| Formula | Case | Functional | Remark | Result |
|---|---|---|---|---|
| reconstructed bare m-HfO2 (001), with O swapped for 2 Cl at 5.7 nm⁻² | recoil ejection of HfCl4 from the surface, 6.713 eV recoil along the outward surface normal applied to HfCl4 as a unit, bridging ligands included, 2 Hf-O and 3 Cl-Hf surface bonds, Hf 2.26 Å beneath the topmost atom, 1.06 nm² supercell, T = 0 K, single MD trajectory | r2SCAN molecular dynamics | may be off, as the trajectory didn't conserve energy well | kinetic energy of the HfCl4 along the normal (at 806.02 fs) 0.50 eV; kinetic energy of the HfCl4 along the normal (at 893.02 fs) 0.56 eV; kinetic energy of the HfCl4 along the normal (at 980.01 fs) 0.58 eV; kinetic energy of the HfCl4 along the normal (at 1064.01 fs) 0.57 eV |
| α-cristobalite SiO2(101) with a single-silanol density of 4.9 nm⁻² | band of the bend of OH bonded to Hf and Si (one mode per cell) at the reacting site after the step O-H* + HfI4 → O-HfI3* + HI, 1.6 nm² surface cell | rev-vdW-DF2 | such values missed their lab check in r2SCAN+rVV10; the product may have lower forms | harmonic wavenumber 1137 cm-1 |